Calculations on Bi1 Ca2 I1 (R3̄m, No. 166) with r2SCAN yield a volume per atom of 36.0 Å3/atom.
With r2SCAN, we obtain for TiAg2 (I4/mmm) a volume per atom of 16.9 Å3/atom.
With PET-OMAD-S (machine-learned potential), we obtain for O1 Sb2 Sr2 Zn2 (P6₃/mmc, No. 194) a volume per atom of 23.5 Å3/atom.
Calculations on Cu1 La1 Pd1 Zn1 (R3m, No. 160) (under biaxial strain of -3.6% in the (112̄0) plane) with r²SCAN+D3(BJ)-ATM+SOC yield a volume per atom of 19.0 Å3/atom.
With SG4, we obtain for BaMgCd (P-6m2) a volume per atom of 31.8 Å3/atom.
Calculations on C2 Nb1 W1 (Amm2, No. 38) with PBEsol yield a volume per atom of 10.8 Å3/atom.
Calculations on C1 Se2 Ta2 (C2/m, No. 12) with rVV10 yield a volume per atom of 17.9 Å3/atom.
Calculations on K2 Pd2 Pt1 Te4 (C2/m, No. 12) with LDA (remark: doubtful: it relaxed to a cell whose proportions differ from the given one's by over 8%) yield a volume per atom of 27.2 Å3/atom.
Calculations on Fe1 Pd1 Zr2 (P4/mmm, No. 123) with r2SCAN yield a volume per atom of 17.6 Å3/atom.
With r2SCAN, we obtain for Hf1 O1 Sc2 (P6₃/mmc, No. 194) a volume per atom of 17.1 Å3/atom.
With PET-MAD-S 1.6 (machine-learned potential), we obtain for Cd1 Pb1 Se3 Sn2 Te1 (Pmmm, No. 47) a volume per atom of 28.0 Å3/atom.
With r2SCAN, we obtain for Na4AuBr3 (Cmmm) a volume per atom of 26.2 Å3/atom.